Computed values

compound, symmetry, method, volume per atom [Å3/atom]
ordered BaMg₀.₅Zn₀.₅As₂, "I4̄m2, #119", DFT (PBEsol), 24.9
CaGeTe₂, "R3̄m, #166", DFT (PBEsol), 28.7